DFT results

Formula, Space group, Method, Mean distance between the titanium site and the 7 closest atoms [Å]
ordered Hf0.5Ti0.5O2, "Pc, monoclinic", DFT-PBEsol, 2.115
baddeleyite-type TiO2, P21/c, DFT-r2SCAN, 2.027
SnTiS4, "Pc, monoclinic", DFT-PBEsol, 2.491
Ti2CoCu, Pm, DFT-PBEsol, 2.580